Calculated properties

amorphous Si3N4 with 4.3 NH2 and 4.3 NH per nm², surface N atom (bonded to H and 2 Si; donating an H bond to N; 2.2 Å below the surface's top heavy atom; one of 5 alike) by r²SCAN+rVV10 (remark: one small patch, and a learned potential made the glass; the surface is metastable, as it has a lower form) => length of the N–H bond 1.02 Å, length of the shortest nitrogen–silicon bond 1.71 Å, largest bonded N–Si distance 1.74 Å, H···A contact length of the donated hydrogen bond (A = N) 2.04 Å
hydroxylated α-cristobalite SiO₂(101) (single silanols, 4.9 OH/nm²), N atom (in C12H34HfN4; bonded to H, 2 C and Hf; donating an H bond to O; N-C 1.48 Å, N-Hf 2.30 Å) of reacted Hf(NEtMe)4 (turned into C12H34HfN4 (with H2 from the slab, on O)), surface concentration Γ = 0.61 nm⁻² by r²SCAN+rVV10 (remark: other products may be lower) => length of the N–H bond 1.06 Å, H···A contact length of the donated hydrogen bond (A = O) 1.64 Å, height z (z = 0 at the top heavy atom of the adsorbate-free surface) 1.8 Å